DFT results

Within DD-PBE0 on r²SCAN geometries, an extra K atom in amorphous hydrogenated SiC (SiC:H) containing 42% H (q = +1, midgap Fermi level, mean over the most stable site in each supercell) (remark: not checked against measurements; the glass is a bond-switching model; the glass settled further in some cells) is found to have a solution energy relative to a free potassium atom of -1.12 eV.

Within r²SCAN+rVV10 with HSE06 band edges, a substitutional Ta impurity at the B site in h-BN (P63/mmc, hexagonal) (μ_i = μ_i(pure element) for every species) (remark: not converged with the cell's size; not checked against measurements) is found to have a ΔH_f (E_F = E_VBM + E_g/2) of 5.84 eV and a most stable charge state with the Fermi level at midgap of 1 e.

Within LDA on r²SCAN+rVV10 geometries, a shorted capacitor of polar (Pca21) Hf0.5Zr0.5O2 (001) between Mo(110) electrodes (8 cation planes thick, ordered alloy, bcc Mo strained to fit the film, abrupt single-domain model, polarization counted from cubic fluorite, polarized from bottom to top, with one O vacancy in the outermost layer at the top interface, one per 79 Å², neutral cell) (remark: not checked against measurements) is found to have a ΔE_vac (ref. O2, 0 K, uncorrected) of 4.45 eV.

Within r²SCAN+rVV10//rev-vdW-DF2, AlCl on Al-terminated θ-CuAl2(001) (remark: the same calculation in rev-vdW-DF2 missed its lab check) is found to have an adsorbate binding energy (negative = attractive) of -2.00 eV and an E_f [reference phases: Al(s), HCl(g), H2(g)] of -1.23 eV.